First-principles data

When YPbPSe (P4/mmm) is calculated with GGA-PBE, the C33 is 148.3 GPa, the C44 is 23.31 GPa, the Poisson's ratio νH in the Hill approximation is 0.253, the aggregate compressional wave velocity VP is 4.263 km/s, the S-wave velocity of the polycrystalline material is 2.451 km/s and the ΘD (elastic) is 273.2 K.